Simulation summary

TiTaSiGe [Pmmn] by PBE -> density of states within about 0.2 eV of the Fermi energy 0.468 states/eV per atom
aluminium (Al) [Fm3̄m], (311)-oriented surface, 3.6 Å thick film by r2SCAN+D3(BJ) -> electron work function 4.54 eV [expt.: Al (Fm-3m): work function = 4.2 eV (approximate)]
thorium chromium silicide (ThCr₂Si₂) [I4/mmm], hafnium substitutional on thorium, 1/5 substitution by PET-OMat-S (machine-learned potential) -> substitution energy E_sub 0.84 eV
Sn2Sb2Se2Te3 [Cm] by LDA -> V/N 30.1 A^3/atom
InTaS₂Se₂ [Pm] by HSE06 -> calculated lowest direct band-gap energy E_dir 0.735 eV
InAlO3 [R3c] by PBEsol -> incompressibility 184 GPa
Bi₄Sb₂Te₅Se [P3m1], neutral antimony-on-bismuth antisite defect (site 3 of 4), supercell size: 36 atoms, reference: pure elements by SevenNet-0+D3(BJ) (machine-learned potential) -> ΔEf 0.28 eV
(112̄0)-oriented 2H-aluminium nitride surface, 7.8 Å thick film by HSE06@PBE -> electron affinity χ 2.56 eV [expt.: AlN (wurtzite, P63mc): electron affinity = 1.9 eV (298 K)]